Computed values

| Compound | Symmetry | System | Method | Atomic volume [A^3/atom] |
|---|---|---|---|---|
| InAl3P2As2 | Pmm2 | +1.6% uniaxial strain along [100] | GFN1-xTB (tight binding) | 23 |